First-principles data

tetragonal CsMn4As3 in #123 by r2SCAN → magnetic moment per atom 0.00 μB/atom
triclinic ReClF3 in #2 by r2SCAN+rVV10 → average atomic basin volume of rhenium from Bader analysis 12.1 Å³, average atomic basin volume of chlorine from Bader analysis 28.5 Å³, average atomic basin volume of fluorine from Bader analysis 14.5 Å³
triclinic SrCa2Si3O9 in #2 by r2SCAN → CBM effective mass 0.47 m_e
Tl2Ag2MnO6 in C2/m by r2SCAN → hole effective mass along [010] 1.4 m_e, hole effective mass at 19° from [101] 2.1 m_e, hole effective mass at 14° from [10−1] 2.9 m_e